First-principles data

r2SCAN predicts that PdIn2SnBi (space group No. 156) has an E_f of -0.1 eV atom⁻¹.

HSE06 gives ordered In0.2Ga0.6Al0.2As0.4Sb0.6 (space group No. 8) (external pressure of 6 GPa) a minimum optical phonon frequency ω_min at the Γ point (imaginary modes negative) of 36.48 cm-1.

PBEsol predicts that ordered Sn0.5Ge0.5 (space group No. 164) (external pressure of 1 GPa) has a bulk resistivity × MFP, basal plane of 32.33 10⁻¹⁶ Ω m² and a ρλ along the c-axis of 61.48 10⁻¹⁶ Ω m².

r2SCAN gives Ti5AlC2 (space group P-6m2) (remark: doubtful) an electrical resistivity at 300 K of 29 micro-ohm cm.

r2SCAN gives TiFeCo3Au (space group No. 160) (remark: doubtful) an E_f of -0.2 eV atom⁻¹.

r2SCAN predicts that ordered Ga0.5Al0.5N (space group No. 115) (external pressure of 7.5 GPa) has a lattice parameter a of 3.105 angstrom, a c-axis lattice parameter of 8.749 angstrom, a density of 4.910 g cm⁻³, an average distance from each atom to its closest neighbor of 1.891 angstrom, a shortest N nearest-neighbour distance of 1.871 angstrom and a longest N–neighbour distance in the first coordination sphere of 1.927 angstrom.

rVV10 gives Y2SSe2 (space group No. 166) (constrained to the Bi2SSe2 lattice) a calculated minimum direct energy gap of 2.088 eV.

LDA predicts that Sc2SiTe (space group No. 160) has a volume per atom of 22 Å^3/atom.

LDA gives La2PtGa3 (space group No. 44) a near-Fermi-level density of states (DOS, window half-width ≈ 0.2 eV) of 0.799 states/eV per atom.

LDA predicts that ordered In0.5Ga0.5S (space group No. 31) has a volume per atom of 20 Å^3/atom.

MACE-MPA-0+D3(BJ) (machine-learned potential) predicts that Hg6Se5S (space group No. 5) has a speed of sound (shear waves, polycrystal) of 1.211 km/s and a θ_D from the mean sound velocity of 136.2 K.

PBEsol predicts that CdPbO3 (space group No. 148) (constrained to the CdSnO3 lattice) (remark: without LO-TO splitting) has a highest Γ-point phonon frequency of 592 cm-1.